## B1 MgO, Pb_Mg defect, net charge +2 e
DFT (PBEsol) results
shortest Pb–O distance around Pb (×6): 2.14 Å
Pb–O stretching force constant for the 6 nearest O neighbors: 8.5 eV/Å²